rSCAN gives ordered In0.75Ga0.25 (space group #221) (in the unit cell of In3Sn) (remark: doubtful) a density of states N(E) averaged over approximately EF ± 0.2 eV of 0.543 states/eV per atom and an average electron speed at the Fermi level of 10.03 10⁵ m/s.
HSE06 predicts that CaRhGe3 (space group #107) (remark: doubtful: it includes the strain energy of another functional's geometry) has an E_f of -0.60 eV atom⁻¹.